DFT results

Calculations on the TiN/HfO2 (2.1 nm)/SiO2 (0.7 nm) stack with 2 Al in the cap plane, 3 vacancies in the oxygen plane and 4 vacancies in the contact plane with PBE yield a threshold voltage of 0.548 V, a log₁₀(J_gate) of -6.68 A/cm², a sheet carrier concentration in the channel of 2.00 10¹²/cm², an effective workfunction of 4.76 eV and a work of separation per unit area of 7.15 J m-2.
With LDA, we obtain for TiC/2.1 nm HfO2/0.5 nm SiO2 (O-plane vacancies: 3, contact-plane vacancies: 4, 2nd plane: 4 N) a threshold voltage of 0.0600 V, a log₁₀(J_gate) of -2.99 A/cm², a sheet carrier concentration in the channel of 11.5 10¹²/cm², an effective workfunction of 4.26 eV and a work of separation per unit area of 10.9 J m-2.
Calculations on a gate stack of MoC, 1.8 nm of HfO2 and 0.4 nm of interfacial SiO2 with 2 aluminum atom(s) incorporated in the cap plane and 1 nitrogen atom(s) in the oxygen plane with r2SCAN yield a threshold voltage of 0.138 V, a sheet carrier concentration in the channel of 11.8 10¹²/cm² and an effective workfunction of 4.33 eV.